At the HISS level, C16H16N2Te4 (P-1, no. 2) shows an average electron effective mass of 1.21 m_e.